Calculated properties

GGA-PBE run on hexagonal tungsten monocarbide(11-20) surface, 7.3 Å film finished: DOS near EF (about ±0.2 eV) = 0.401 states/eV per atom
GGA-PBE run on PtNiGeSi(010) surface (space group P21/m), 5.3 Å film finished: DOS near EF (about ±0.2 eV) = 0.512 states/eV per atom
PW91 run on face-centered cubic gold(111) surface, 11.8 Å film finished: DOS near EF (about ±0.2 eV) = 0.307 states/eV per atom
AM05 run on TiVGeSi3 (space group C2) finished: DOS near EF (about ±0.2 eV) = 0.338 states/eV per atom
GGA-PBEsol run on Mo2Co2NiSi4(11-20) surface (space group P3m1), 5.6 Å film finished: DOS near EF (about ±0.2 eV) = 0.646 states/eV per atom
r2SCAN meta-GGA run on ordered Ga0.4Al0.6 (space group C2/m) finished: DOS near EF (about ±0.2 eV) = 0.376 states/eV per atom
PW91 run on fcc indium metal(001) surface, 7.2 Å film (remark: doubtful) finished: DOS near EF (about ±0.2 eV) = 0.391 states/eV per atom
RPBE run on ordered NiGe0.5Si0.5(010) surface (space group Pmc21), 5.7 Å film finished: DOS near EF (about ±0.2 eV) = 0.662 states/eV per atom
GGA-PBE run on manganese disilicide(101) surface (space group I4/mcm), 9.0 Å film (remark: doubtful) finished: DOS near EF (about ±0.2 eV) = 0.788 states/eV per atom
GGA-PBE run on ordered W0.5Mo0.5Si2(010) surface (space group P21/m), 9.0 Å film finished: DOS near EF (about ±0.2 eV) = 0.447 states/eV per atom
rVV10 run on PbSnSe2Te (space group R3m), sheet, 1 layer finished: DOS near EF (about ±0.2 eV) = 0.454 states/eV per atom
rev-vdW-DF2 run on face-centered cubic titanium(110) surface, 5.7 Å film finished: DOS near EF (about ±0.2 eV) = 1.785 states/eV per atom
GGA-PBE run on W2MoGe2Si4 (space group Imm2), (010) surface, 4.9 Å film finished: DOS near EF (about ±0.2 eV) = 0.490 states/eV per atom
GGA-PBEsol run on BaSrSi4 (space group I-4m2), (100) surface, 6.7 Å film finished: DOS near EF (about ±0.2 eV) = 0.452 states/eV per atom
DFT-LDA run on hcp Y (space group P63/mmc) finished: DOS near EF (about ±0.2 eV) = 1.959 states/eV per atom, average Fermi velocity = 2.562 10⁵ m/s
GGA-PBE run on PtPdSi2 (space group Pmc21) finished: DOS near EF (about ±0.2 eV) = 0.247 states/eV per atom